Computed values

[r2SCAN meta-GGA] monoclinic HfO2 [P21/c, monoclinic], F interstitial adjacent to Ca at the Hf position, in the q = -3 charge state: q_Bader(O) averaged over 2 atoms 3.1 Å from the defect center = -1.35 e, QTAIM charge of a single Hf atom 3.2 Å away from the defect centre = 2.66 e, q_Bader(O) averaged over 2 atoms 3.3 Å from the defect center = -1.33 e, q_Bader(O) averaged over 2 atoms 3.6 Å from the defect center = -1.35 e, QTAIM charge of a single O atom 4.0 Å away from the defect centre = -1.27 e
[r2SCAN+rVV10] borophosphosilicate glass (BPSG) with 3 B and 2 P atoms per 14 Si atoms (Si28B6P4O75 cell), reaction B-O + CH3OH → B-OCH3 + H-O of one molecule with one B-O bond, attack on B in one BO3 unit, breaking a representative 1.36 Å bond to the O that bridges 1 B and 1 Si at 139° (remark: this method missed its lab check on reaction energies; the glass is a bond-switching model): ΔG of reaction at 25 °C, 1 bar per gas = 0.51 eV, ΔG of reaction at 400 °C, 1 bar per gas = 1.23 eV, ΔG of reaction at 900 °C, 1 bar per gas = 2.15 eV
[r2SCAN on r2SCAN+rVV10 geometries] Pca2_1 ZrO2 (100) slab in vacuum (6 cation layers), c-axis polarization, clean 1×2 cell, 1 substitutional Ca on Zr and 1 O vacancy per 51 Å² cell, dopants at mid-thickness (remark: not checked against measurements; the doped film is only metastable; includes a rearrangement of a face): doping energy per Ca atom, rock-salt CaO source and m-ZrO2 sink = 1.084 eV per Ca, absolute change in vacuum-level offset upon doping = 0.39 eV
[optB88-vdW//rev-vdW-DF2] Ti(CH3)Cl3* + H* → Ti(CH3)Cl2* + HCl* on the Si-terminated C49-TiSi2(021) surface (lattice parameters a < c < b) (remark: this method puts whole depositions too far uphill; an adsorbed state has a lower form, perhaps behind a barrier; the surface itself rearranges): ΔE_rxn (species adsorbed separately) = 0.35 eV
[LAK ΔSCF on r2SCAN geometries] amorphous Ga-Zn oxide (Ga:Zn = 1:2), Zn atom (with a share of the trapped electrons; neighbours O at 1.93, 2.03 and 2.35 Å; nearest metal Zn at 2.45 Å; 1.66 Å from the defect) at an O vacancy holding one H (charge -1; as H on metal; the missing O was bonded to 1 Ga and 3 Zn; nearest metals Zn at 1.7 Å, Ga at 1.9 Å, Zn at 1.9 Å, Zn at 2.0 Å and Zn at 3.5 Å) (remark: not checked against measurements; a learned potential made the glass; it may ionize in a larger cell; metals trap two of the electrons, and in HSE06 such forms are almost never as stable as charge +1; without the cell's charged background, about 0.2 eV higher per unit of positive charge): ΔBE(Zn 2p) relative to the Zn mean in the defect-free film = -0.47 eV
[RPBE//rev-vdW-DF2] the reaction Al(CH3CH(CH2)CH3)3* → Al(CH3CH(CH2)CH3)2* + CH3CH(CH2)CH3* on Al/Cu-terminated η2-CuAl(001) (axes b < c < a): apparent activation barrier, referenced to the gas-phase reactant = 0.53 eV
[r2SCAN + one-dimensional multiphonon theory with HSE06 coupling] monoclinic ZrO2 [P21/c, monoclinic], Ta at the Zr position, total spin moment of 0 μB in the +1 charge state and 1 μB in the 0 charge state (remark: from an extrapolated curve; near or past the s-wave limit, so it only shows fast capture; such values missed their lab check badly, and real capture can be far faster): electron capture cross section by direct multiphonon emission at 300 K for the defect in charge state +1 = 1.8e-13 cm²
[PBEsol ΔSCF on r2SCAN+rVV10 geometries] hydroxylated wurtzite ZnO(10-10) bearing terminal OH, bridging OH and H2O at 3.0, 3.0 and 3.0 per nm² respectively, O atom (in C2H3O2; bonded to C, and to Zn of the surface) of reacted acetic acid (split into C2H3O2 (on Zn) and H (on O)), coverage = 0.75/nm2 (remark: other products may be lower): BE(O 1s) relative to E_vac of the surface prior to adsorption (single-line experimental calibration) = 536.32 eV, E_B(O 1s) − E_B(substrate O 1s) = 1.27 eV
[HSE06 hybrid DFT] O vacancy with added H near the amorphous HfO2/amorphous InGaZnO4 interface, 6.3 Å from interface 1 on the amorphous InGaZnO4 side (remark: one site in one model; shallow levels aren't counted; the passivant doesn't stay bonded at the defect; includes a wider rearrangement of the stack; its depth differs with its charge): lowest-formation-energy charge state with the Fermi level at the valence band edge of amorphous InGaZnO4 = 3 e, most stable charge state when E_F lies at the CBM of a-InGaZnO4 = 1 e
[r2SCAN on HSE06 geometries] 4H-SiC, vanadium at the Si position adjacent to P at the Si position, 4H polytype, charge 0, spin 1, on the quasi-cubic site of Si and the quasi-cubic site of Si, about C1 symmetry, nucleus: C with 3 Si at 1.84 to 1.85 Å and 1 V at 2.05 Å, 2.05 Å from the atom with the most spin (remark: in a test radical the isotropic part was over 25% off the all-electron value): A_iso(¹³C) = -11.8 MHz, dipolar part of the ¹³C hyperfine interaction, (A∥ − A_iso)/2 = 0.55 MHz
[PBEsol at r2SCAN's lattice] InP, P antisite on the In site adjacent to Cd at the In position, defect charge +1, Cs point symmetry (remark: further local modes may be missing): average distance between the defect P atom and 4 neighboring P atoms (64-site supercell, single k-point) = 2.268 Å
[HSE06 on r2SCAN geometries] amorphous In-Ga-Zn oxide (In:Ga:Zn = 2:3:1), Ga atom (bonded to 5 O; 3.34 Å from the defect) at interstitial H (charge -1; as H on metal; nearest metals Ga at 1.7 Å, In at 2.2 Å, Ga at 2.8 Å, Zn at 2.9 Å and In at 3.0 Å) (remark: such values missed their lab check; a learned potential made the glass; usually not the lowest form at this charge; includes a lasting rearrangement of the glass): ⁷¹Ga quadrupolar coupling constant C_Q = 20.4 MHz
[DD-r2SCAN] AlN, Sb at the N position, μ_tot(q = +5) = 1 μB, μ_tot(q = +4) = 0 μB, q = +4 in a metastable atomic configuration (remark: one charge is never the lowest (negative U); the spin is unsure; an unsure charge correction; such values missed their lab check): vertical optical emission energy, conduction band to defect, charge +5 before capture = 4.10 eV, vertical optical ionization energy, hole to the valence band, initial charge state +5 = 2.55 eV
[RPBE] In diffusion along the Σ5 (210)[001] symmetric tilt grain boundary in fcc Ir (remark: the same calculation in r2SCAN missed its lab check): ΔE for moving the solute from its most stable bulk Ir site to the segregation site (negative = downhill) = -1.14 eV
[rev-vdW-DF2] clean Al(111) single-crystal surface, ordered monolayer of the carboxylic acid C9H18O2 (R-COOH → RCOO* + ½ H2, R = octyl), coverage 3.63 molecules nm⁻², 1 per surface cell (remark: this kind of calculation missed its lab check; such tilts were far too large): cant angle of the chains from the surface normal = 52 degrees
[r2SCAN+rVV10] shorted thin-film capacitor of wurtzite-structured Al0.67Sc0.33N(0001) with Ti-terminated TiN(111) as top and bottom electrodes, 8 cation planes thick, ordered alloy with zigzag chains of the minority cation, rock-salt TiN strained to the film, abrupt single-domain model, Nb replacing the metal in the electrode's first plane at the top interface, P pointing away from the top interface (remark: not checked against measurements; the electrode is strained by up to 5.6%): out-of-plane electric field E_z inside the film (negative if antiparallel to P) = 5.9 MV/cm
[one-shot HSE06 on r2SCAN+rVV10 orbitals and geometries] freestanding anatase-phase (I41/amd) TiO2 nanosheet with (101) faces and 6 cation layers, 2×1 cell, bare, doped with 1 N for O and 1 F for O per 39 Å² cell, dopants in the second cation layer (remark: the same calculation in r2SCAN+rVV10 missed its lab check): ΔE_seg referenced to the centre of the slab (negative favours segregation) = -0.026 eV per N
[r2SCAN+rVV10] W in place of Hf at the 180° domain wall on (100) in polar orthorhombic (Pca21) HfO2, with the tetragonal pattern reversed and the polar layers in register, charge +2, defect at (0, 0, 0) of the non-polar parent's cell, one defect per 51 Å² of wall: shortest bond length of W at its most favorable position at the domain wall = 1.81 Å, Bader charge of W at its most stable site at the domain wall = 3.14 e, shortest bond distance around W in the more stable domain = 1.83 Å, q_Bader(W) in the preferred domain = 3.15 e
[collision-limit rate theory on PBE0-D3(BJ)//ωB97X-D3(BJ)] gas-phase proton-transfer reaction Al(OH)Cl2 + H2O → Al(OH)2Cl + HCl (remark: the same calculation in ωB97M-V missed its lab check on rates; no saddle was found, and the real rate may be far lower): common logarithm of an upper bound on the second-order rate coefficient in cm³ molecule⁻¹ s⁻¹ at 100 °C in the infinite-pressure limit = -12.8, common logarithm of an upper bound on the second-order rate coefficient in cm³ molecule⁻¹ s⁻¹ at 200 °C in the infinite-pressure limit = -12.1, common logarithm of an upper bound on the second-order rate coefficient in cm³ molecule⁻¹ s⁻¹ at 300 °C in the infinite-pressure limit = -11.6, common logarithm of an upper bound on the second-order rate coefficient in cm³ molecule⁻¹ s⁻¹ at 400 °C in the infinite-pressure limit = -11.2
[HSE06 on r2SCAN+rVV10 geometries] bilayer of PtSSe (S-Pt-Se from the bottom) in AbC AbC stacking, stacking notation starts at the bottom, capitals mark anions (remark: not checked against measurements): VBM relative to the vacuum level above (at 0.23 of the way from Γ to K) = -5.235 eV, VBM weight on layer 1 from the bottom = 56 %, VBM weight on layer 2 from the bottom = 44 %, CBM energy vs. the upper vacuum level (at 0.50 of Γ→M) = -3.941 eV, projected weight of the lowest-energy conduction band state on layer 1 from the bottom = 22 %, projected weight of the lowest-energy conduction band state on layer 2 from the bottom = 78 %
[r2SCAN+rVV10//rev-vdW-DF2] formation of CH2OH* and H* from adsorbed CH3OH on (010)-oriented ScSi with Sc/Si surface termination (Miller indices for c < a < b) (remark: not checked against measurements): ΔE_rxn (species adsorbed separately) = -0.07 eV
[PBEsol on HSE06 geometries] HfZrO4 [Pc, monoclinic], H interstitial adjacent to Ti at the Hf position, polar orthorhombic phase, Hf and Zr in alternate (001) planes, charge 0, spin 1/2, about C1 symmetry, nucleus: H with 1 O at 0.97 Å, 1 Ti at 2.30 Å and 1 Zr at 2.44 Å, part of the defect, 2.3 Å from the atom with the most spin: ¹H isotropic hyperfine coupling constant = 4.04 MHz, axial component b of the ¹H hyperfine tensor (with A∥ = a + 2b) = 6.36 MHz, spin-up minus spin-down electron count in the atom's Voronoi cell = 0.013 electrons
[DD-PBE0 + transition-state theory with r2SCAN prefactors] O vacancy with one H inside, in amorphous InYO (cation ratio In:Y = 5:1), average over sites (remark: a learned potential made the glass; not checked against measurements; in r2SCAN it would probably ionise first at some sites): log10 k_hop(100 °C) in s⁻¹, minimum-E_a H migration between metal cations, defect charge +1 = -4.6, log10 k_hop(250 °C) in s⁻¹, minimum-E_a H migration between metal cations, defect charge +1 = 0.6, log10 k_hop(400 °C) in s⁻¹, minimum-E_a H migration between metal cations, defect charge +1 = 3.5
[r2SCAN meta-GGA] Mo2C [Pbcn, orthorhombic], ζ-Fe2N structure type, a < c < b setting, uniaxial tensile stress along [001] with all other stress components relaxed to zero (remark: past the first instability in r2SCAN): transverse strain along [100] at 15% tensile strain = -4.3 %, transverse strain along [100] at 17.5% tensile strain = -4.9 %, transverse strain along [100] at 20% tensile strain = -5.8 %, transverse strain along [100] at 22.5% tensile strain = -6.6 %, transverse strain along [100] at 25% tensile strain = -7.6 %, transverse strain along [100] at 27.5% tensile strain = -8.7 %